Relaxed structures from a DFT study of interstitial Ni in Al7BN8 (Cm)

They can include metastable forms and reference structures, such as a clean host or a free molecule. Learned potentials proposed many of the starting structures, and made any amorphous part.

A periodic cell (Al105B15N120Ni, charge +4), relaxed in r2SCAN with forces of up to 0.11 eV/Å left:
241
Lattice="9.7746 -9.1373 5.2844 -9.7746 -9.1373 -5.2844 4.8652 -9.1373 -10.5552" pbc="T T T"
Al -4.906 -18.274 -15.834
Al 0.082 -22.844 -13.127
N -1.83 -19.64 -13.085
N -1.846 -16.866 -13.091
Al -4.808 -16.718 -13.145
N 0.881 -15.229 -12.357
N 0.812 -21.305 -12.291
N 0.661 -18.254 -12.273
B -2.422 -18.246 -12.278
N -4.214 -15.228 -12.269
Al -2.381 -15.229 -12.264
N 2.969 -21.312 -10.668
N -1.893 -18.261 -10.682
N -1.893 -12.196 -10.681
Al -0.003 -18.273 -10.56
Al -4.877 -15.228 -10.559
Al -0.004 -12.184 -10.56
N 3.131 -24.366 -10.545
Al 0.141 -21.316 -10.528
Al 4.868 -21.321 -10.55
N 3.147 -18.274 -10.538
N -1.698 -15.228 -10.549
Al 0.166 -15.228 -10.548
N 3.147 -12.183 -10.538
N 3.234 -15.228 -10.301
Al 2.491 -22.884 -9.654
N 5.49 -25.916 -9.638
N 5.49 -22.816 -9.637
N 0.623 -19.759 -9.633
Al 2.491 -19.772 -9.641
N 5.475 -19.812 -9.605
N 0.652 -16.775 -9.628
Al 2.497 -16.829 -9.636
N -4.243 -16.71 -9.633
Al -2.366 -16.71 -9.646
N 5.545 -16.681 -9.619
N 5.545 -13.776 -9.619
N -4.243 -13.747 -9.633
Al -2.366 -13.747 -9.645
N 0.651 -13.682 -9.628
Al 2.496 -13.627 -9.636
N 0.623 -10.698 -9.632
Al 2.49 -10.686 -9.64
N 5.475 -10.646 -9.606
Ni 4.334 -15.229 -8.764
N 3.318 -16.586 -7.951
N 3.318 -13.871 -7.951
Al 4.966 -22.876 -7.86
Al 0.048 -19.844 -7.877
Al -4.783 -13.695 -7.864
Al 0.047 -10.612 -7.876
N 3.049 -22.988 -7.812
N 7.929 -22.729 -7.806
N 7.944 -19.954 -7.801
Al 4.969 -19.861 -7.824
Al 0.102 -16.75 -7.844
Al 9.856 -16.75 -7.842
N -1.804 -16.634 -7.794
N 7.908 -16.644 -7.781
N -1.804 -13.822 -7.793
N 7.908 -13.813 -7.781
Al 0.102 -13.707 -7.844
N -6.73 -10.804 -7.778
Al -4.808 -10.688 -7.843
Al 4.97 -10.596 -7.824
N -1.847 -10.54 -7.803
N 3.049 -7.469 -7.812
N 3.021 -19.699 -7.729
Al 5.188 -16.942 -7.746
Al 5.187 -13.515 -7.746
N 3.021 -10.758 -7.729
Al 2.49 -21.41 -6.963
N 5.722 -21.361 -7.002
N 0.659 -21.337 -7.012
B 7.353 -21.348 -6.994
N 10.436 -21.34 -6.988
N 0.87 -18.337 -6.977
N 10.587 -18.289 -7.006
N -4.032 -15.228 -7.019
B -2.403 -15.228 -6.988
N 0.699 -15.229 -6.986
N 5.721 -15.229 -7.035
B 7.39 -15.229 -6.998
N 10.415 -15.229 -6.992
B -7.303 -12.195 -7.001
N -4.215 -12.192 -6.985
Al -2.379 -12.183 -6.978
N 0.87 -12.119 -6.977
N -4.065 -9.141 -7.029
B -2.438 -9.143 -7.019
N 0.659 -9.12 -7.012
N 5.722 -9.096 -7.002
Al 2.49 -9.047 -6.963
N 5.611 -18.415 -6.91
Al 7.457 -18.345 -6.948
Al 2.52 -15.229 -6.926
Al 7.457 -12.112 -6.948
N 5.611 -12.042 -6.91
B 2.335 -18.703 -6.761
B 2.335 -11.754 -6.761
N 2.967 -18.353 -5.401
N 12.744 -18.282 -5.384
N -1.898 -15.228 -5.393
N 7.843 -15.229 -5.418
N -6.796 -12.185 -5.397
N 2.966 -12.104 -5.401
N -1.9 -9.149 -5.427
N 2.995 -6.091 -5.409
N 3.15 -21.341 -5.252
Al -0.002 -15.228 -5.263
Al 9.765 -15.229 -5.277
Al -4.878 -12.176 -5.278
N -1.749 -12.182 -5.251
N -6.637 -9.14 -5.261
Al -4.764 -9.141 -5.276
Al -0.006 -9.137 -5.302
N 3.15 -9.116 -5.252
Al 0.136 -6.091 -5.298
Al 5.032 -21.351 -5.245
Al 0.106 -18.286 -5.214
Al 4.886 -18.336 -5.228
N 8.042 -18.293 -5.228
Al 9.916 -18.279 -5.243
N 3.133 -15.228 -5.222
Al 4.999 -15.228 -5.235
Al 0.106 -12.171 -5.213
N 8.042 -12.165 -5.228
Al 4.886 -12.12 -5.229
Al 5.032 -9.105 -5.245
Al -2.399 -7.598 -4.47
Al 7.385 -19.788 -4.355
Al -2.391 -16.787 -4.359
N 5.481 -16.796 -4.381
Al 7.377 -16.797 -4.373
N 0.613 -16.733 -4.355
N 10.384 -16.722 -4.362
Al 12.266 -16.711 -4.369
N -4.281 -13.678 -4.356
Al -2.391 -13.67 -4.359
N 0.613 -13.723 -4.354
N 5.48 -13.66 -4.381
Al 7.376 -13.66 -4.373
N 10.384 -13.735 -4.362
N -4.267 -10.678 -4.366
Al -2.391 -10.687 -4.374
Al 7.386 -10.669 -4.355
Al -7.267 -10.618 -4.362
Al -7.273 -7.642 -4.383
N -4.268 -7.587 -4.387
N 0.627 -7.642 -4.407
Al 2.511 -7.626 -4.373
Al 2.511 -4.556 -4.373
N 0.627 -4.54 -4.406
Al 2.489 -19.903 -4.305
N 0.616 -19.842 -4.348
N 5.505 -19.811 -4.329
Al 2.481 -16.733 -4.349
Al 2.481 -13.723 -4.348
N 0.616 -10.614 -4.347
Al 2.49 -10.554 -4.304
N 5.506 -10.645 -4.329
Al 0.096 -7.619 -2.659
Al 0.096 -4.563 -2.659
Al 0.072 -16.768 -2.568
Al 9.836 -16.751 -2.592
Al 4.955 -16.747 -2.585
Al 0.072 -13.689 -2.568
Al 4.955 -13.708 -2.585
Al 9.836 -13.706 -2.592
Al 0.068 -10.665 -2.571
Al -4.783 -10.633 -2.589
Al 4.967 -10.631 -2.558
Al -4.818 -7.647 -2.618
Al 4.992 -7.624 -2.58
N -1.849 -7.439 -2.588
N -1.849 -4.744 -2.588
Al -4.818 -4.535 -2.618
N -1.846 -16.888 -2.517
N 7.919 -16.882 -2.537
N 3.04 -16.64 -2.526
N 3.04 -13.816 -2.526
N -1.846 -13.569 -2.518
N 7.919 -13.575 -2.537
N -1.842 -10.762 -2.527
N 7.928 -10.779 -2.518
N 3.045 -10.515 -2.493
N 3.071 -7.748 -2.53
N 3.07 -4.434 -2.53
B -2.518 -6.091 -2.215
N 0.738 -6.091 -1.885
N 10.605 -15.228 -1.754
Al 2.584 -6.091 -1.757
N 0.66 -18.287 -1.71
Al 2.5 -18.28 -1.697
Al -2.379 -15.228 -1.708
N 0.827 -15.229 -1.744
B 2.45 -15.228 -1.722
N 5.542 -15.228 -1.74
Al 7.381 -15.228 -1.742
B 12.235 -15.228 -1.729
B -2.425 -12.176 -1.718
N 0.66 -12.17 -1.71
Al 2.5 -12.177 -1.697
N 5.71 -12.178 -1.745
B 7.337 -12.176 -1.734
Al -2.376 -9.126 -1.715
N 0.82 -9.11 -1.734
B 2.472 -9.124 -1.717
N 5.561 -9.126 -1.7
Al 7.396 -9.136 -1.694
Al -2.376 -3.056 -1.715
N 0.82 -3.072 -1.734
Al 0.201 -6.091 -0.229
N 2.982 -15.229 -0.134
N 7.875 -12.171 -0.143
N 2.978 -9.135 -0.112
Al 0.14 -15.228 0.017
Al 4.875 -15.228 -0.027
N 8.03 -15.229 -0.018
N 3.138 -12.18 0.023
Al 5.011 -12.178 0.009
Al 9.769 -12.183 -0.018
Al 0.152 -9.139 0.024
Al 4.897 -9.143 0.006
N 8.025 -9.138 0.033
N 3.159 -6.091 -0.005
Al 5.054 -6.091 0.015
Al 0.152 -3.043 0.024
Al 7.376 -13.722 0.814
Al 2.502 -13.678 0.902
N 5.507 -13.733 0.897
Al 2.508 -10.702 0.923
N 5.508 -10.641 0.918
Al 7.384 -10.633 0.909
Al 2.594 -7.579 0.911
N 5.493 -7.641 0.929
Al 2.594 -4.604 0.911
Al 4.992 -10.687 2.696
Al 9.843 -10.655 2.713
N 7.932 -10.557 2.757
B 7.35 -9.144 3.567

A periodic cell (Al105B15N120Ni), relaxed in r2SCAN:
241
Lattice="9.7746 -9.1373 5.2844 -9.7746 -9.1373 -5.2844 4.8652 -9.1373 -10.5552" pbc="T T T"
Al 0.047 -22.857 -13.123
Al 0.047 -19.784 -13.123
N -1.865 -19.674 -13.081
N -1.847 -16.868 -13.075
Al 0.063 -16.762 -13.14
Al -4.826 -16.725 -13.131
Al 0.074 -13.694 -13.135
N 0.801 -21.321 -12.287
N 0.641 -18.271 -12.266
B -2.432 -18.244 -12.261
N -4.227 -15.217 -12.269
Al -2.389 -15.222 -12.259
N 0.808 -15.234 -12.299
N 2.977 -15.276 -10.782
N 2.968 -21.32 -10.672
N -1.904 -18.27 -10.665
N -1.901 -12.183 -10.674
Al -4.891 -15.221 -10.554
Al -0.005 -12.183 -10.554
N 3.125 -24.357 -10.533
Al 0.108 -21.32 -10.531
Al 4.867 -21.321 -10.534
Al -0.008 -18.272 -10.546
N 3.125 -18.283 -10.533
N -1.76 -15.23 -10.53
Al 0.111 -15.238 -10.539
N 3.165 -12.183 -10.539
Al 2.478 -13.769 -9.764
Al 2.478 -10.597 -9.764
N 5.577 -13.735 -9.695
N 5.577 -10.632 -9.695
N 5.479 -25.922 -9.625
Al 2.483 -22.87 -9.638
N 5.492 -22.82 -9.624
N 0.603 -19.774 -9.635
Al 2.484 -19.77 -9.638
N 5.492 -19.821 -9.625
N 0.617 -16.772 -9.631
Al 2.499 -16.788 -9.646
N -4.281 -16.727 -9.636
Al -2.399 -16.718 -9.64
N 5.479 -16.719 -9.626
N -4.264 -13.728 -9.634
Al -2.386 -13.734 -9.64
N 0.602 -13.686 -9.631
N 0.602 -10.681 -9.631
N 3.223 -14.078 -8.094
N 3.223 -10.289 -8.094
Ni 3.082 -12.183 -8.039
Al 0.061 -19.813 -7.859
Al 9.847 -19.81 -7.851
Al 0.07 -16.747 -7.854
Al 9.837 -16.743 -7.856
Al 5.055 -13.785 -7.92
Al -4.806 -13.693 -7.86
Al -4.806 -10.672 -7.86
Al 5.055 -10.582 -7.92
N 3.036 -22.943 -7.798
Al 4.952 -22.847 -7.846
N 7.93 -22.714 -7.789
N 7.929 -19.927 -7.79
Al 4.952 -19.795 -7.847
N 3.037 -19.697 -7.798
N 3.03 -16.984 -7.784
Al 4.948 -16.779 -7.847
N -1.846 -16.622 -7.798
N 7.927 -16.636 -7.791
N -1.833 -13.825 -7.793
N 7.91 -13.83 -7.797
Al 0.077 -13.735 -7.844
N -6.718 -10.783 -7.808
Al 0.077 -10.632 -7.844
N -1.833 -10.541 -7.793
N 3.03 -7.382 -7.784
N 0.652 -21.321 -6.995
Al 2.494 -21.321 -6.974
N 5.715 -21.321 -7.006
B 7.344 -21.321 -6.989
N 10.442 -21.32 -6.982
N 0.813 -18.286 -7.018
B 2.466 -18.298 -7.021
N 5.548 -18.286 -6.985
Al 7.386 -18.282 -6.974
N 10.583 -18.27 -7.015
Al 2.512 -15.345 -7
N 5.75 -15.268 -6.993
B 7.343 -15.26 -6.976
N -4.055 -15.226 -7.016
B -2.43 -15.227 -6.994
N 0.668 -15.236 -6.979
N 10.416 -15.233 -6.982
B -7.293 -12.183 -7.015
N -4.211 -12.183 -7.001
Al -2.378 -12.183 -6.972
N 5.501 -12.183 -7.016
Al 7.363 -12.184 -6.984
N -4.055 -9.139 -7.016
B -2.429 -9.139 -6.994
N 0.668 -9.131 -6.98
N 5.749 -9.099 -6.993
Al 2.512 -9.021 -7
N 0.699 -12.184 -6.833
B 2.153 -12.183 -6.502
N 12.751 -18.227 -5.497
N 2.986 -18.285 -5.389
N -1.91 -15.224 -5.399
N 7.871 -15.234 -5.381
N -6.741 -12.183 -5.427
N -1.91 -9.142 -5.399
N 2.987 -6.08 -5.389
N 3.144 -21.32 -5.252
Al 5.02 -21.32 -5.251
Al 0.135 -18.28 -5.262
Al 4.884 -18.282 -5.269
Al 9.885 -18.266 -5.255
Al -0.013 -15.238 -5.269
N 3.122 -15.224 -5.253
Al 5.006 -15.231 -5.256
Al 9.766 -15.231 -5.262
Al -4.86 -12.183 -5.284
Al 4.846 -12.183 -5.291
N 8.002 -12.183 -5.257
Al -9.759 -9.144 -5.296
N -6.614 -9.121 -5.269
Al -4.748 -9.127 -5.261
Al -0.013 -9.128 -5.269
N 3.121 -9.141 -5.253
Al 5.006 -9.135 -5.256
Al 0.136 -6.086 -5.262
N 8.015 -18.274 -5.245
N -1.827 -12.183 -5.212
N 2.881 -12.183 -5.208
Al 0.002 -12.183 -5.103
N 0.622 -19.825 -4.365
Al 2.502 -19.832 -4.364
Al 7.388 -19.77 -4.356
Al -2.387 -16.786 -4.379
N 5.494 -16.776 -4.352
Al 7.376 -16.785 -4.355
N 0.62 -16.731 -4.36
Al 2.502 -16.737 -4.362
Al 12.273 -16.715 -4.361
N 5.472 -13.673 -4.363
Al 7.365 -13.673 -4.367
N 10.378 -13.729 -4.351
N 5.472 -10.693 -4.363
Al 7.365 -10.693 -4.368
Al -7.213 -10.633 -4.398
Al -7.273 -7.653 -4.361
N -4.262 -7.585 -4.362
Al -2.386 -7.58 -4.379
N 0.62 -7.636 -4.36
Al 2.502 -7.629 -4.362
N 0.622 -4.541 -4.365
Al 2.502 -4.533 -4.364
N 5.51 -19.775 -4.35
N 10.391 -16.732 -4.347
N 0.573 -13.751 -4.308
Al 2.449 -13.803 -4.272
N -4.288 -13.691 -4.349
Al -2.419 -13.692 -4.34
N -4.288 -10.676 -4.349
Al -2.419 -10.675 -4.34
N 0.573 -10.616 -4.308
Al 2.449 -10.563 -4.272
N -1.839 -16.855 -2.551
Al 0.079 -16.762 -2.583
Al 9.845 -16.757 -2.57
Al 4.962 -16.743 -2.573
Al 4.959 -13.719 -2.572
Al 9.835 -13.691 -2.574
Al 4.959 -10.646 -2.572
Al 0.078 -7.604 -2.583
Al 4.962 -7.623 -2.573
N -1.839 -7.511 -2.551
Al 0.088 -4.579 -2.589
N 7.928 -16.881 -2.513
N 3.047 -16.625 -2.515
N 3.038 -13.846 -2.476
Al 0.052 -13.707 -2.53
N -1.857 -13.58 -2.504
N 7.914 -13.579 -2.525
N -1.857 -10.787 -2.505
N 7.914 -10.787 -2.525
Al 0.051 -10.66 -2.53
N 3.038 -10.52 -2.476
N 3.047 -7.741 -2.516
N -1.828 -4.692 -2.543
N 3.056 -4.445 -2.523
N 0.852 -3.046 -1.758
N 0.673 -18.271 -1.73
Al 2.511 -18.275 -1.704
Al -2.385 -15.232 -1.699
N 0.826 -15.237 -1.716
B 2.461 -15.234 -1.689
N 5.549 -15.23 -1.711
Al 7.39 -15.228 -1.702
N 10.588 -15.218 -1.734
B 12.24 -15.205 -1.736
B -2.436 -12.183 -1.705
N 0.657 -12.183 -1.699
Al 2.499 -12.183 -1.678
N 5.701 -12.183 -1.734
B 7.337 -12.183 -1.72
Al -2.385 -9.135 -1.7
N 0.826 -9.129 -1.717
B 2.461 -9.132 -1.689
N 5.549 -9.136 -1.711
Al 7.39 -9.138 -1.702
B -2.409 -6.125 -1.74
N 0.673 -6.095 -1.73
Al 2.511 -6.091 -1.705
Al -2.353 -3.045 -1.723
N 2.986 -15.235 -0.103
N 7.869 -12.183 -0.128
N 2.986 -9.132 -0.104
Al 0.135 -15.233 0.037
Al 4.887 -15.229 0.007
N 8.032 -15.229 0.02
N 3.144 -12.184 0.039
Al 5.021 -12.183 0.029
Al 9.77 -12.183 0.005
Al 0.135 -9.134 0.036
Al 4.887 -9.138 0.007
N 8.031 -9.137 0.02
Al 0.016 -6.085 -0.012
N 3.161 -6.109 0.015
Al 5.027 -6.102 0.023
Al 0.193 -3.046 0.007
Al 2.508 -13.677 0.927
N 5.51 -13.731 0.922
Al 7.392 -13.737 0.908
Al 2.508 -10.69 0.927
N 5.51 -10.635 0.922
Al 7.392 -10.629 0.908
Al 2.501 -7.576 0.923
N 5.512 -7.644 0.922
Al 2.562 -4.597 0.886
Al 9.863 -10.65 2.696
N 7.946 -10.536 2.741
B 7.365 -9.103 3.545

A periodic cell (Al105B15N120Ni, charge -2), relaxed in r2SCAN with forces of up to 0.14 eV/Å left:
241
Lattice="9.7746 -9.1373 5.2844 -9.7746 -9.1373 -5.2844 4.8652 -9.1373 -10.5552" pbc="T T T"
Al 0.046 -22.856 -13.133
Al 0.057 -19.78 -13.136
N -1.856 -19.684 -13.098
N -1.868 -16.88 -13.111
Al 0.048 -16.754 -13.139
Al -4.828 -16.741 -13.144
Al 0.054 -13.698 -13.134
N 0.796 -21.314 -12.286
B -2.443 -18.273 -12.283
N 0.642 -18.265 -12.274
N -4.239 -15.229 -12.285
Al -2.389 -15.212 -12.296
N 0.844 -15.233 -12.314
N -1.954 -12.186 -10.774
N -1.935 -18.268 -10.727
N 3.009 -15.244 -10.691
N 2.954 -21.302 -10.642
Al -0.04 -18.249 -10.559
Al -4.92 -15.232 -10.567
N -1.684 -15.238 -10.636
Al 0.158 -15.229 -10.553
Al 4.858 -9.148 -10.552
N 3.111 -24.369 -10.526
Al 0.108 -21.312 -10.534
Al 4.856 -21.313 -10.547
N 3.126 -18.27 -10.527
Al -0.078 -12.241 -10.535
N 3.152 -12.181 -10.534
Al -2.448 -16.649 -9.686
N -4.338 -13.727 -9.659
N 0.7 -13.705 -9.674
Al 2.538 -13.689 -9.665
N 5.475 -25.917 -9.643
Al 2.478 -22.873 -9.639
N 5.475 -22.819 -9.645
N 0.581 -19.758 -9.637
N 5.486 -19.82 -9.638
Al 2.467 -19.746 -9.633
N 0.631 -16.778 -9.643
Al 2.496 -16.776 -9.641
N 5.502 -16.729 -9.634
N 5.504 -13.736 -9.638
N 0.575 -10.716 -9.631
Al 2.462 -10.719 -9.634
N 5.503 -10.639 -9.644
Al -2.442 -13.952 -9.472
N -1.551 -13.068 -8.116
Al 4.947 -22.853 -7.859
Al 0.057 -19.804 -7.853
Al 4.947 -19.784 -7.861
N -1.853 -16.889 -7.908
Al 0.041 -16.75 -7.875
Al 4.958 -16.765 -7.858
Al -4.825 -13.709 -7.876
Al 4.961 -13.701 -7.86
Al 0.179 -13.621 -7.889
Al -4.834 -10.656 -7.875
Al 0.024 -10.676 -7.854
Al 4.959 -10.677 -7.873
N 3.025 -22.968 -7.8
N 7.915 -22.721 -7.844
N 7.918 -19.893 -7.828
Al 9.828 -19.821 -7.844
N 3.029 -19.666 -7.801
N 3.048 -16.879 -7.8
Al 9.829 -16.753 -7.846
N 7.915 -16.622 -7.791
B -2.724 -15.497 -7.809
N 7.913 -13.834 -7.794
N 3.056 -13.594 -7.804
N -6.744 -10.777 -7.816
N 3.058 -10.78 -7.807
N -1.886 -10.344 -7.772
N 3.026 -7.491 -7.8
N -4.221 -15.341 -7.095
N 0.654 -21.32 -6.998
Al 2.497 -21.315 -6.982
N 5.681 -21.316 -7.038
B 7.336 -21.316 -6.972
N 10.417 -21.33 -6.975
N 0.824 -18.274 -7.014
B 2.451 -18.275 -6.996
N 5.541 -18.275 -6.995
Al 7.383 -18.279 -6.979
N 10.577 -18.286 -6.995
N 0.649 -15.232 -7.009
Al 2.492 -15.235 -6.989
N 5.706 -15.232 -7.014
B 7.333 -15.232 -6.993
N 10.42 -15.232 -6.995
B -7.319 -12.191 -7.015
N -4.249 -12.167 -7.006
N 5.547 -12.186 -7
Al 7.385 -12.182 -6.984
N 0.916 -12.136 -6.983
B 2.477 -12.149 -6.974
Al -2.412 -11.961 -6.981
N -4.093 -9.109 -7.021
B -2.436 -9.083 -7.034
N 0.641 -9.142 -7.008
Al 2.481 -9.148 -6.999
N 5.695 -9.148 -7.04
Ni -1.878 -14.265 -6.612
N 2.99 -18.273 -5.402
N 12.733 -18.296 -5.362
N 7.863 -15.23 -5.399
N -6.79 -12.183 -5.41
N 3.019 -12.177 -5.388
N -1.914 -9.102 -5.384
N 2.954 -6.094 -5.411
N 3.134 -21.307 -5.263
Al 5.034 -21.322 -5.267
Al 0.12 -18.265 -5.26
Al 4.888 -18.281 -5.277
N 3.137 -15.227 -5.26
Al 5.011 -15.231 -5.26
Al 9.761 -15.235 -5.276
Al -4.892 -12.181 -5.288
Al 0.132 -12.187 -5.265
Al 4.899 -12.186 -5.278
N 8.007 -12.178 -5.252
N 3.111 -9.158 -5.277
Al 4.99 -9.167 -5.292
N -6.635 -9.136 -5.27
Al -4.758 -9.125 -5.265
Al -0.017 -9.136 -5.286
Al 0.127 -6.084 -5.261
N 8.004 -18.283 -5.247
Al 9.878 -18.298 -5.242
Al 0.01 -15.206 -5.234
N -1.751 -12.131 -5.228
N -1.813 -15.207 -4.921
N 0.61 -19.819 -4.362
Al 2.493 -19.823 -4.376
N 5.498 -19.773 -4.357
Al 7.387 -19.818 -4.366
N 5.492 -16.775 -4.358
Al 7.375 -16.787 -4.363
N 0.642 -16.74 -4.352
Al 2.503 -16.723 -4.37
N 10.371 -16.735 -4.356
Al 12.251 -16.73 -4.356
N -4.295 -13.673 -4.356
Al 2.516 -13.726 -4.369
N 5.501 -13.687 -4.356
Al 7.379 -13.675 -4.365
N 10.369 -13.73 -4.356
N -4.275 -10.677 -4.362
N 5.499 -10.691 -4.361
Al 7.378 -10.668 -4.368
Al -7.263 -10.63 -4.381
N 0.607 -10.63 -4.358
Al 2.486 -10.637 -4.373
Al 2.479 -7.662 -4.395
Al -7.282 -7.649 -4.382
N -4.274 -7.58 -4.361
Al -2.39 -7.565 -4.363
N 0.603 -7.637 -4.372
N 5.42 -7.632 -4.409
N 0.622 -4.54 -4.362
Al 2.51 -4.526 -4.372
Al -2.389 -16.809 -4.289
N 0.66 -13.697 -4.337
Al -2.413 -13.61 -4.256
Al -2.392 -10.647 -4.341
Al 0.07 -16.772 -2.584
Al 9.83 -16.761 -2.577
Al 4.949 -16.727 -2.58
Al 0.069 -13.682 -2.581
Al 4.955 -13.72 -2.578
Al 9.837 -13.694 -2.575
Al 0.066 -10.671 -2.581
Al 4.944 -10.675 -2.588
Al 4.865 -7.714 -2.632
Al 0.087 -7.604 -2.587
Al 0.091 -4.581 -2.581
N -1.85 -16.927 -2.453
N 7.918 -16.814 -2.524
N 3.035 -16.62 -2.522
N 3.043 -13.832 -2.521
N 7.922 -13.581 -2.521
N -1.848 -10.763 -2.501
N 7.914 -10.843 -2.508
N 3.028 -10.55 -2.533
N 2.979 -7.784 -2.542
N -1.828 -7.486 -2.527
N -1.825 -4.692 -2.523
N 3.029 -4.429 -2.519
N -1.853 -13.514 -2.437
N 0.659 -18.279 -1.711
Al 2.5 -18.273 -1.71
Al -2.379 -15.228 -1.704
N 0.811 -15.228 -1.742
B 2.452 -15.228 -1.727
N 5.542 -15.222 -1.709
Al 7.382 -15.206 -1.695
N 10.585 -15.228 -1.738
B 12.214 -15.229 -1.713
B -2.423 -12.183 -1.685
N 0.655 -12.176 -1.706
Al 2.494 -12.186 -1.709
N 5.703 -12.196 -1.738
B 7.347 -12.19 -1.734
N 5.517 -9.175 -1.716
Al 7.359 -9.221 -1.683
Al -2.381 -9.119 -1.694
N 0.809 -9.144 -1.734
B 2.432 -9.141 -1.734
B -2.406 -6.096 -1.734
N 0.685 -6.095 -1.723
Al 2.532 -6.1 -1.71
Al -2.383 -3.055 -1.692
N 0.83 -3.044 -1.74
N 2.975 -15.229 -0.132
N 7.87 -12.185 -0.114
N 2.978 -9.139 -0.133
Al 0.124 -15.231 0.018
Al 4.878 -15.223 0.004
N 8.023 -15.214 0.029
N 3.138 -12.179 0.01
Al 5.016 -12.187 0.022
Al 9.769 -12.182 0.006
Al 4.879 -9.15 0.004
Al 0.135 -9.137 0.024
N 8.014 -9.144 0.045
Al 0.029 -6.098 -0.007
N 3.159 -6.098 0.022
Al 5.064 -6.115 0.003
Al 0.154 -3.048 0.017
Al 2.493 -13.67 0.899
N 5.507 -13.73 0.923
Al 7.387 -13.73 0.923
Al 2.502 -10.687 0.906
N 5.505 -10.646 0.928
Al 7.385 -10.638 0.933
N 5.498 -7.664 0.935
Al 2.518 -7.584 0.911
Al 2.523 -4.607 0.906
Al 9.847 -10.652 2.703
N 7.933 -10.55 2.773
B 7.352 -9.138 3.593
